DFT results

monoclinic hafnium(IV) oxide (P21/c), P_O, lowest formation energy configuration for each q | r2SCAN meta-GGA (remark: not checked against measurements) | min eig(P_ij), elastic dipole tensor, q = +1, E_F − E_VBM = 0 (positive for expansion): 4.1 eV | elastic dipole tensor, middle principal component, q = +1, E_F at VBM, positive if the defect expands the lattice: 12.3 eV | largest principal elastic dipole component, q = +1, Fermi level referenced to and set at the VBM (positive sign for lattice dilation): 19.3 eV